DFT results

Within r2SCAN+rVV10, an O atom (in CH3O3S; bonded to S) of the adsorbed product of the step OH* + MeSO3H → O3SMe* + H2O on hydroxylated (001) surface of anatase TiO2 with 4.7 terminal OH groups per nm² (adsorption density 0.78 nm⁻²) (remark: the real surface's full reconstruction is left out; the product may have lower forms) is found to have a d(O–S) of 1.42 angstrom and a Δz above the uppermost heavy atom of the adsorbate-free surface of 2.2 angstrom. Within LAK on r2SCAN geometries, an O atom (bonded to 3 Ga at 1.88 to 1.96 Å) in amorphous In-Ga oxide (In:Ga = 1:5) (defect-free, quenched sample 4) (remark: such values missed their lab check; a learned potential made the glass) is found to have a ¹⁷O C_Q of 6.42 MHz.